- bulk Ga2O3 in C2/m, etch reaction 1/2 Ga2O3(s) + 3 HCl(g) + 2 NH3(g) → GaCl3(NH3)2(g) + 1.5 H2O(g): HSE06-D3(BJ)//r2SCAN+rVV10 (remark: only r2SCAN+rVV10 has a lab check's verdict) net reaction energy per atom removed -2.20 eV
- Zn on Ta's site in amorphous Ta4N5, mean over sites: r²SCAN (remark: a learned potential made the glass) net atomic charge of Zn from Bader analysis 0.88 e, atoms-in-molecules (AIM) volume of Zn 11.4 Å^3, magnetic moment of Zn 0.0 μB, nearest-neighbour distance from Zn 1.97 Å
- isolated Ru adatom on Mo(110) with 25% Mn in the top layer: GGA-PBEsol (remark: the added element's arrangement is assumed) adatom–Mn bond length (shortest) at the most stable site 2.20 Å, adsorption height at the most stable site, measured from the clean surface's topmost atom 1.50 Å, Bader charge at the preferred adsorption site -0.55 e, absolute Hirshfeld spin moment of the adatom at its most stable site 0.07 μB
- process B₂(OH)₄(g) + e⁻ → HOB(OH)B(O)OH(g) + H⁺(g) + 2e⁻, parent molecule: tetrahydroxydiboron: ωB97M-V//ωB97X-D3(BJ) (remark: not checked against measurements) thermodynamic threshold (T = 0 K) 17.98 eV
- clean Ge(100)-p(2×2) with asymmetric dimers, etch step PF3(g) → F (on 1 Ge) + PF2 (on 1 Ge) (PF3 breaking its P-F bond), 1.28 nm² cell: rev-vdW-DF2//r2SCAN+rVV10 (remark: not checked against measurements) ΔE_ads prior to reaction (< 0 when bound) -0.52 eV, energy of reaction (infinitely separated reactants to product) -0.40 eV
- the gas-phase reaction TeH(tBu) → TeH2 + Me2C=CH2: transition-state theory on ωB97M-V//PBE0-D3(BJ) (remark: not checked against measurements; spin-contaminated) log10 of the high-pressure-limit rate constant in s⁻¹ at 200 °C -8.0, log10 of the high-pressure-limit rate constant in s⁻¹ at 300 °C -4.1, log10 of the high-pressure-limit rate constant in s⁻¹ at 400 °C -1.3
- initially bare amorphous Al₂O₃ surface at an adsorbed HF coverage of 14.4 nm⁻², 1.11 nm² cell: r2SCAN+rVV10 (remark: a rebuilt layer, which a real surface needn't reach; one patch of a glass that a learned potential made; the slab may be too thin) Ev of the slab's upper half relative to E_vac -7.36 eV, conduction band edge of the slab's upper half on the absolute (vacuum) scale -1.89 eV
- pristine C54-TiSi₂(001), reaction Ru(EtCp)(NC4H4) → Ru(EtCp)* + NC4H4* (Ru(EtCp)(NC4H4) = (ethylcyclopentadienyl)(pyrrolyl)ruthenium), 1.57 nm² cell: optB88-vdW//r2SCAN+rVV10 (remark: r2SCAN+rVV10 missed its lab check on barriers; a higher saddle may lie on the way; the adsorbed molecule has a nearly broken bond; the slab has a lower form) ETS − EIS, with the adsorbed state as initial state (IS) 0.47 eV
- Al substituting for one Cu atom at a depth of 2.1 Å in Cu(111): r2SCAN+rVV10 on rescaled rev-vdW-DF2 geometries (remark: the same calculation in rev-vdW-DF2 missed its lab check on pure metals) substitution energy of Al for Cu relative to bulk Al and bulk Cu -0.66 eV, E_segr from a like site at 4.1 Å depth to this site (negative if exothermic) 0.06 eV
- pre-reaction complex for the gas-phase abstraction reaction Zn(CH₃)₂ + CH₃ → Zn(CH₂)(CH₃) + CH₄, doublet: PW6B95-D3(BJ)//ωB97X-D3(BJ) (remark: not checked against measurements) H(298 K) − ΣH(free reactants, 298 K) -8.9 kJ mol⁻¹
- CoSi₂Y in Cmcm, no. 63, r2SCAN structure, axes c < a < b: r2SCAN + Boltzmann transport with a constant mean free path (remark: this method missed its lab check; so anisotropic that a polycrystal's value can lie far from the mean) 1/(e·abs(mean RH)) at 295 K 3.67 ×10²² cm⁻³, μH/λ at 295 K (mean free path λ in nm) 1.33 cm²/(V s)
- gas-phase reaction Ga(nacnac) → Ga + nacnac, nacnac: N,N'-dimethyl-2,4-pentanediiminato: a collision-limit estimate on ωB97M(2)//PBE0-D3(BJ) (remark: not checked against measurements) upper-bound log10 k(p→∞) at 200 °C, with k in s⁻¹ -25.8, upper-bound log10 k(p→∞) at 300 °C, with k in s⁻¹ -18.2, upper-bound log10 k(p→∞) at 400 °C, with k in s⁻¹ -12.8
- the gas-phase dissociation NHCl → NH + Cl: B2GP-PLYP-D3(BJ)//ωB97X-D3(BJ) (remark: not checked against measurements) bond dissociation energy (BDE) at 0 K 2.52 eV
- Si(100)-(2×1), with one NH2 and one H on each dimer, and every NH2 on the same side of the row, etch step (*Si)2(*SiH)Si(NH2) + HF(g) + H2O(g) → (*Si)2(*SiH)SiF + H2O(g) + NH3(g) (HF replacing NH2, with H2O as the proton's relay), 1.18 nm² cell: HSE06-D3(BJ)//r2SCAN+rVV10 with a ωB97M-V cluster correction (remark: r2SCAN+rVV10 missed its lab check on barriers) E(TS) − E(adsorbed reactants) 0.68 eV, TS energy relative to isolated reactants -0.60 eV, reverse activation barrier with respect to the adsorbed final state 0.93 eV, overall activation energy (maximum energy rise from any state to any later state, desorption included) 0.71 eV
- A-type lanthanum oxide, migration of the Fe_La–V_La pair, path: the lowest for long-range travel within one plane, charge -3: GGA-PBEsol (remark: a rival form or path lies close; not checked against measurements) volume of migration, defined as +∂Em/∂p 6.5 Å^3
- reactant complex (RC) for the ligand-exchange reaction SnCl₄ + AlI₃ → SnCl₃I + AlClI₂ in the gas phase, singlet: ωB97X-D3(BJ) length of the Sn–Cl bond that is cleaved in the reaction 2.50 Å, Mayer bond order for the tin–chlorine bond that undergoes cleavage in the reaction 0.60, length of the Al–I bond that is cleaved in the reaction 2.57 Å, Mayer bond order for the aluminum–iodine bond that undergoes cleavage in the reaction 0.76, r_Sn–I (bond formed during the reaction) 2.87 Å, Sn-I MBO (bond formed on reaction) 0.66
- H atom loss from gaseous SiH₂Cl₂ to form SiHCl₂: ωB97M-V//ωB97X-D3(BJ) (remark: not checked against measurements) bond dissociation energy (BDE) at 0 K 3.90 eV
- GaAs in F-43m, Zn on Ga's site at the As core of the 30° Shockley partial, Burgers vector 1/6⟨112⟩, line along ⟨110⟩, glide plane (111), core structure: glide set, with its core atoms paired along the line, one defect per 16.0 Å of line: HSE06 on r2SCAN geometries (remark: the same calculation in r2SCAN missed its lab check in Si; includes the potential of a charged line, which depends on the cell) defect–dislocation binding energy at EF = EV + 0.12 eV, positive for attraction 0.38 eV, defect–dislocation binding energy at EF = EV + 0.93 eV, positive for attraction 0.38 eV
- CCO(ads) → CO(ads) + C(ads) on Pt(111): harmonic transition-state theory on optB88-vdW//rev-vdW-DF2 (remark: the same calculation in rev-vdW-DF2 missed its lab check on barriers) log10(kf/s⁻¹) at 200 °C 3.6, log10(kf/s⁻¹) at 300 °C 5.2, log10(kf/s⁻¹) at 400 °C 6.3, log₁₀(k_−1/s⁻¹), reverse step, per site with θ = 1 for each reacting adsorbate, T = 300 °C 0.4
- anatase polymorph of TiO₂ with 1 O-site vacancy and substitution of 1 Ti by Pb per 16 formula units, lowest arrangement found, stress-free, space group Pm, the ideal anatase cell's axes a ≤ b: PBEsol on r2SCAN+rVV10 geometries (remark: this method missed its lab check) a-axis high-frequency permittivity ε∞ 6.60, high-frequency relative permittivity ε∞ in the b direction 6.79, high-frequency dielectric constant along c 6.20
- threefold-coordinated Si with two C and one N neighbours and an unpaired dangling bond, near the nitrided SiO₂/4H-SiC(112̄0) interface, 0.6 Å into the 4H-SiC from interface 2, total charge 0, reaction: Si• + H2 → Si-H + H: r²SCAN (remark: one path at one site in one model; a doubtful saddle; no saddle lies above both ends; the same calculation in HSE06 missed its lab check) energy at the top of the minimum-energy path relative to the unreacted neutral dangling bond and isolated H₂ 0.85 eV
- amorphous InGaZnO₄, O atom (bonded to 1 Ga and 2 Zn; 2.68 Å from the defect) at an O vacancy holding one H (charge -1; as H on metal; the missing O was bonded to 1 Ga and 2 Zn; nearest metals Zn at 1.9 Å, Ga at 2.0 Å, Zn at 2.1 Å, Ga at 2.6 Å and Zn at 2.9 Å): HSE06 on r2SCAN geometries (remark: such values missed their lab check; a learned potential made the glass; metals trap two of the electrons, and in HSE06 such forms are almost never as stable as charge +1; includes a lasting rearrangement of the glass) ¹⁷O quadrupolar coupling constant C_Q 5.14 MHz
- a-GeSe₂, reaction Se-Se + HF → Se-F + H-Se of one molecule with one Se-Se bond, at one 2.31 Å bond picked as typical, with the attacked Se bonded to 1 Se and 1 Ge, and the leaving Se to 1 Se and 1 Ge at an angle of 100° to the bond: r2SCAN+rVV10 (remark: this method missed its lab check on reaction energies; a learned potential made the glass; the attacked bond doesn't fully break) reaction energy relative to the gas-phase molecule and the pristine glass (negative = exothermic) 1.71 eV
- 3-layer WS₂ slab with the stacking sequence AbA BcB CbC, sites lettered from the bottom, anions in capitals: r2SCAN+rVV10 (remark: not checked against measurements) proportion of the conduction-band-edge state localised in layer 2 from the bottom 0.00 %, proportion of the conduction-band-edge state localised in layer 3 from the bottom 0.00 %
- AlF₃ on Ru(0001): r2SCAN+rVV10//rev-vdW-DF2 (remark: the same calculation in rev-vdW-DF2 missed its lab check) adsorption energy (negative values indicate binding) -1.98 eV, formation energy referenced to solid Al and gas-phase HF and H₂ -5.77 eV
- SiC (silicon carbide) in F4̄3m, no. 216, intrinsic stacking fault on (111), repeated every 50 Å: TASK on r2SCAN geometries (remark: not checked against measurements; a shift away from the gap comes only from the repetition; not converged with the faults' spacing) theoretical band-gap shrinkage 0.043 eV, valence band edge shift with respect to the perfect crystal 0.069 eV, conduction band offset relative to the perfect crystal (positive upward) 0.026 eV
- aluminum substituting for nickel at the Σ7 (321)[1̄11] symmetric tilt grain boundary in CsCl-type NiAl, substituting for Ni 0.5 Å from the boundary plane, one antisite atom per 0.92 nm²: r²SCAN (remark: not checked against measurements) impurity segregation energy with respect to a substitutional lattice site in bulk NiAl (negative if bound) -0.52 eV
- an isolated pair of neutral Ca and Ba atoms, lowest electronic state found, spin-unrestricted: scalar-relativistic r2SCAN (remark: the basis may hold a barely bound electron too tightly) 2M_S at R = 0.6 Å 2
- (101)-oriented α-cristobalite SiO₂ with a single-silanol surface concentration of 4.9 × 10¹⁴ cm⁻², surface O atom (bonded to Si, and to Si of the adsorbate; 0.3 Å below the adsorbate-free surface's top heavy atom) beside the adsorbed product of the step O-SiMe3* + SiH2Cl2 → O-SiH2Cl* + SiMe3Cl (earlier: SiMe3(NMe2) binds at O-H and loses NMe2 as HNMe2), coverage 0.61 per nm²: r2SCAN ΔSCF on r2SCAN+rVV10 geometries (remark: its lab check passed, but had no case like this; the product may have lower forms) O 1s core-level binding energy (CLBE, from the surface's pre-adsorption vacuum level, aligned to one measured peak) 538.22 eV, ΔEB(O 1s) relative to the substrate line 0.24 eV, initial-state contribution to the O 1s core-level shift relative to the substrate peak 0.23 eV, final-state relaxation term in BE(O 1s) − BE(substrate O 1s) 0.01 eV
- CoSi₂ (cobalt disilicide) in Fm3̄m, no. 225, fluorite-type structure, under a constant hydrostatic tension of 2 GPa, in tension along [100], other stresses relaxed, stress and strain counted from the hydrostatic state: r²SCAN (remark: run without spin, though a magnetic state lies lower at the highest stress; past the first instability in r2SCAN) length of the most stretched Si–Si bond at 45% tensile strain 3.865 Å, length of the most stretched Si–Si bond at 47.5% tensile strain 3.932 Å, length of the most stretched Si–Si bond at 50% tensile strain 3.998 Å, length of the most stretched Si–Si bond at 52.5% tensile strain 4.065 Å, length of the most stretched Si–Si bond at 55% tensile strain 4.132 Å, length of the most stretched Si–Si bond at 57.5% tensile strain 4.198 Å
- O₂ adsorbed on Ni-terminated δ-Ni₂Si(100) (axes b < a < c): optB88-vdW//rev-vdW-DF2 (remark: the same calculation in rev-vdW-DF2 missed its lab check on binding energies; some starts fell apart, so it may be short-lived) adsorption free energy in the harmonic approximation at 200 °C and 10 Pa -0.67 eV, adsorption free energy in the harmonic approximation at 300 °C and 10 Pa -0.43 eV, adsorption free energy in the harmonic approximation at 400 °C and 10 Pa -0.19 eV
- gas-phase reaction [Sc(SH)3]2 → 2 Sc(SH)3: a collision-limit estimate on ωB97M(2)//PBE0-D3(BJ) (remark: not checked against measurements) upper-bound log10 k(p→∞) at 200 °C, with k in s⁻¹ -5.6, upper-bound log10 k(p→∞) at 300 °C, with k in s⁻¹ -1.0, upper-bound log10 k(p→∞) at 400 °C, with k in s⁻¹ 2.1